formula, symmetry, system, theory, remark, result
Ba2PtAuAs2, P-6m2, -, DFT (PBE), -, density of states N(E) averaged over approximately E_F ± 0.2 eV 0.352 states/eV per atom
BaTiSe3, Amm2, -, DFT (PBE), doubtful, density of states N(E) averaged over approximately E_F ± 0.2 eV 0.086 states/eV per atom
PbTiTe3, -, sheet, rev-vdW-DF2, -, density of states N(E) averaged over approximately E_F ± 0.2 eV 0.549 states/eV per atom
beta-LiAl, Fd-3m, -, DFT (LDA), -, density of states N(E) averaged over approximately E_F ± 0.2 eV 0.199 states/eV per atom; mean carrier speed at the Fermi energy 5.356 10⁵ m/s
NbWMo2, Pm, "+2% biaxial strain in the (001) plane, other dimensions held", DFT (PBEsol), -, density of states N(E) averaged over approximately E_F ± 0.2 eV 0.448 states/eV per atom; half-trace of the in-plane stress tensor (compression negative) 10.91 GPa
HfMoCO, P3m1, at the lattice parameters of HfMoCN, DFT (LDA), -, density of states N(E) averaged over approximately E_F ± 0.2 eV 0.410 states/eV per atom; mean carrier speed at the Fermi energy 2.601 10⁵ m/s
TiAs, F-43m, -, DFT (PBEsol), -, density of states N(E) averaged over approximately E_F ± 0.2 eV 1.000 states/eV per atom; mean carrier speed at the Fermi energy 2.844 10⁵ m/s; energy difference ΔE with respect to the P63/mmc phase 750.5 meV atom⁻¹
PdBi, Fm-3m, -, DFT (PBE), -, density of states N(E) averaged over approximately E_F ± 0.2 eV 0.504 states/eV per atom; mean carrier speed at the Fermi energy 10.69 10⁵ m/s
Ca2LaIrO6, R-3, -, DFT (PBE), -, density of states N(E) averaged over approximately E_F ± 0.2 eV 0.398 states/eV per atom; spin polarisation of the electronic states near the Fermi level -91.42 %; largest atomic spin magnetic moment 1.140 Bohr magnetons
CoPtAl2, Pmc2_1, -, DFT (PBEsol), -, density of states N(E) averaged over approximately E_F ± 0.2 eV 0.577 states/eV per atom
ReMoO6, -, 2D form, DFT (PBE), -, density of states N(E) averaged over approximately E_F ± 0.2 eV 0.207 states/eV per atom
NbWS4, P-6m2, ε_biax = +1.5% in the (0001) plane, DFT (PBE), -, density of states N(E) averaged over approximately E_F ± 0.2 eV 0.440 states/eV per atom
Cd2SSe, R-3m, "+1.6% biaxial strain in the (0001) plane, other dimensions held", PBE+D3, "doubtful: the average over energy may be far from the value at the Fermi level itself, and can even change the other way", density of states N(E) averaged over approximately E_F ± 0.2 eV 0.109 states/eV per atom
Nb4CN3, P3m1, -, DFT (r2SCAN), -, density of states N(E) averaged over approximately E_F ± 0.2 eV 0.360 states/eV per atom
AgNi2Sn, F-43m, -, DFT (PBE), -, density of states N(E) averaged over approximately E_F ± 0.2 eV 0.630 states/eV per atom; mean carrier speed at the Fermi energy 5.643 10⁵ m/s
RuMoN2, P-3m1, -, rSCAN, -, density of states N(E) averaged over approximately E_F ± 0.2 eV 0.794 states/eV per atom; mean carrier speed at the Fermi energy 3.762 10⁵ m/s